Calculated properties

r2SCAN run on Σ61 (954)[-111] symmetric tilt grain boundary in bcc W finished: shortest W-W distance = 2.53 Å